At the HSE level, a neutral missing boron atom (V(B)) in Mg2Pt6B [Fm-3m] (36 atoms per supercell) shows a DOS within ~0.4 eV of EF of 0.507 states/eV per atom.
At the HSE level, Mg3Sc9O2 [P-3m1] shows a DOS within ~0.4 eV of EF of 0.659 states/eV per atom.
According to DFT-LDA, In3Al2As5 [C2/m] has a DOS within ~0.4 eV of EF of 0.466 states/eV per atom.
At the r2SCAN+SOC level, Sn5BiSb4 [Fmmm] shows a DOS within ~0.4 eV of EF of 0.492 states/eV per atom.
At the GGA-PBEsol level, a manganese-on-iron substitution (Mn(Fe)) in BaFe2Al9 [P6/mmm] (16.7% Mn doping) shows a DOS within ~0.4 eV of EF of 0.570 states/eV per atom, a spin polarisation in the vicinity of the Fermi level of -9.29 %, a total spin moment ms of the cell of 2.005 Bohr magnetons and a highest spin moment of any atom of 1.160 Bohr magnetons.
According to rVV10, an arsenic-on-tellurium substitution (As(Te)) (site 1 of 2) in TiTe2 [P6_3mc] (site fraction 1/16) has a DOS within ~0.4 eV of EF of 0.498 states/eV per atom.
At the r2SCAN+D4 level, a neutral missing silver atom (V(Ag)) (site 5 of 6) in gamma-brass Ag9In4 (52 atoms per supercell) shows a DOS within ~0.4 eV of EF of 0.220 states/eV per atom.
At the HSE level, a neutral Ta vacancy in Ta2Nb5Rh [I4/mmm] (32-atom cell) shows a DOS within ~0.4 eV of EF of 0.711 states/eV per atom.
At the GGA-PBEsol level, In3Sn3Se8 [R-3m] shows a DOS within ~0.4 eV of EF of 0.403 states/eV per atom.
At the HSEsol level, a neutral nickel-on-selenium antisite defect (Ni(Se)) (next to 2 Ni and 2 Pd) in Pd2NiSe4 [Imma] (28 atoms per supercell) shows a DOS within ~0.4 eV of EF of 0.334 states/eV per atom.
According to GGA-PBEsol, a palladium-on-iridium substitution (Pd(Ir)) in IrCo5Al2 [Amm2] (site fraction 1/4) has a DOS within ~0.4 eV of EF of 1.255 states/eV per atom, a spin polarisation in the vicinity of the Fermi level of -60.16 %, a total spin moment ms of the cell of 27.36 Bohr magnetons and a highest spin moment of any atom of 1.415 Bohr magnetons.
According to GGA-PBEsol, In substituting for Sn (next to 2 Ge and 2 Sn) in Sn2Ge3 [C2] (1 in 12) has a DOS within ~0.4 eV of EF of 0.166 states/eV per atom.